At the r2SCAN on r2SCAN+rVV10 geometries level, reacted NF3 (split into NO (with O from the slab, with no bond to the surface) and 3 × F (on Zr)) on OH-terminated m-ZrO2(-111) (4.5 bridging OH nm⁻²) (coverage 0.75 per nm²) (remark: other products may be lower) shows an E_vac(with adsorbate) − E_vac(without adsorbate) of 0.00 eV.

At the r2SCAN on r2SCAN+rVV10 geometries level, reacted CF2 (turned into CHF2 (with H from the slab, on O)) on Si(100)(2×1) with 0.5 ML OH and 0.5 ML H paired on each dimer, with OH confined to one side of the row (coverage 0.85 per nm²) (remark: other products may be lower) shows an E_vac(with adsorbate) − E_vac(without adsorbate) of 0.49 eV.

At the r2SCAN on r2SCAN+rVV10 geometries level, intact adsorbed pyridine on surface-fluorinated (-111)-oriented monoclinic HfO2 (fluorine areal density 18.3 nm⁻²) (coverage 0.76 per nm²) (remark: the surface is metastable, as it has a lower form; a bond of the surface opens) shows an E_vac(with adsorbate) − E_vac(without adsorbate) of -1.06 eV.

At the r2SCAN on r2SCAN+rVV10 geometries level, intact adsorbed MoOCl4 on hydroxyl-terminated α-Al2O3(0001) at a bridging OH coverage of 15.3 nm⁻² (coverage 0.73 per nm²) (remark: a bond of the surface opens) shows an E_vac(with adsorbate) − E_vac(without adsorbate) of 1.41 eV.

According to r2SCAN on r2SCAN+rVV10 geometries, reacted MeCHO (turned into C2H6NO (with NH2 from the slab, on Si)) on Si3N4(0001) (β phase, NH2: 6.0 nm⁻², NH: 6.0 nm⁻²) (coverage 0.67 per nm²) (remark: other products may be lower) has an E_vac(with adsorbate) − E_vac(without adsorbate) of 0.22 eV.

According to r2SCAN on r2SCAN+rVV10 geometries, intact adsorbed AlMe2Cl on clean AlN(10-10) surface (coverage 1.08 per nm²) (remark: at best metastable, as a reacted form is lower) has an E_vac(with adsorbate) − E_vac(without adsorbate) of -0.21 eV.

According to r2SCAN on r2SCAN+rVV10 geometries, intact adsorbed Hf(OMe)4 on dehydrated amorphous SiO2 surface exposing strained silicon atoms and bearing 1.4 free OH groups per square nanometer (coverage 0.69 per nm²) (remark: one small patch, and a learned potential made the glass; the surface is metastable, as it has a lower form; at best metastable, as a reacted form is lower) has an E_vac(with adsorbate) − E_vac(without adsorbate) of -1.27 eV.

According to r2SCAN on r2SCAN+rVV10 geometries, intact adsorbed iPrOH on amorphous InGaZnO4 with 6.9 OH groups/nm² (coverage 0.86 per nm²) (remark: one small patch, and a learned potential made the glass; the surface is metastable, as it has a lower form) has an E_vac(with adsorbate) − E_vac(without adsorbate) of -0.44 eV.

According to r2SCAN on r2SCAN+rVV10 geometries, the adsorbed product of the step HfCl4 → HfCl3* + Cl* on clean GaN(10-10) surface (coverage 1.01 per nm²) (remark: the product may have lower forms) has an E_vac(with adsorbate) − E_vac(without adsorbate) of 0.62 eV.

At the r2SCAN on r2SCAN+rVV10 geometries level, reacted AsH3 (split into AsH2 (on Ge) and H (on Ge)) on p(2×2) asymmetric-dimer reconstruction of clean Ge(100) (coverage 0.78 per nm²) (remark: other products may be lower) shows an E_vac(with adsorbate) − E_vac(without adsorbate) of 0.05 eV.

According to r2SCAN on r2SCAN+rVV10 geometries, reacted hexafluoroacetylacetone (enol) (split into C5HF6O2 (on Ti) and H (on O)) on bare anatase TiO2(101) (coverage 0.86 per nm²) (remark: other products may be lower) has an E_vac(with adsorbate) − E_vac(without adsorbate) of -0.06 eV.